Calculations on a nearest-neighbor N_O–Sn_Ga pair in InGaZnO₄ (space group P2/m) (cation-ordered structure, lowest-energy configuration for each charge state) with r2SCAN (remark: the supercell may bias an open shell's anisotropy; not checked against measurements) yield a lowest principal value of the force dipole tensor at defect charge q = +1, Fermi level at the top of the valence band (positive when it dilates the crystal) of 9.2 eV, an intermediate principal double-force moment of the defect (elastic dipole, positive = expansive), charge +1, Fermi level at the top of the valence band of 10.1 eV and a maximum eigenvalue of the elastic dipole tensor Pij for q = +1 and EF = E_VBM (positive = expansive) of 15.5 eV.

With RPBE//rev-vdW-DF2, we obtain for the reaction Pt(acac)2* → Pt(acac)* + acac* on Pt(111) (acac: acetylacetonate) (remark: DFT didn't follow the whole path; the saddle is mainly another motion than the bond's breaking) a TS energy vs. gas-phase reactant of 1.29 eV.